With r²SCAN, we obtain for tetragonal EuCuSF (space group No. 129) a specific isochoric heat capacity cv at T = 298 K of 0.349 J/(g K).
With r²SCAN, we obtain for hexagonal Sr₂CuZn₂P₃ (space group No. 194) a root-mean-square displacement of phosphorus along the c axis at 298 K of 0.087 Å and a r.m.s. amplitude of thermal vibration of P transverse to the c-axis at T = 298 K of 0.080 Å.
With PBEsol on HSE06 bands with spin–orbit coupling, we obtain for electrons in wurtzite CdTe a total density-of-states effective mass at 300 K of 0.10 m₀, a 300 K effective density of states of the band of 0.081 ×10¹⁹ per cm³, a calculated Seebeck coefficient S at 300 K and 1 × 10¹⁸ cm⁻³ of -200 uV/K, a modeled (S²σ)_max at 300 K of 11 μW/(cm K²), an ion-clamped dielectric constant of 7.30 and an εs of 10.3.
Calculations on MnGa2S4 (space group P-42m) with r²SCAN yield an average phonon frequency of the Mn atoms of 167 cm⁻¹, an average phonon frequency of the Ga atoms of 180 cm⁻¹ and an average phonon frequency of the S atoms of 260 cm⁻¹.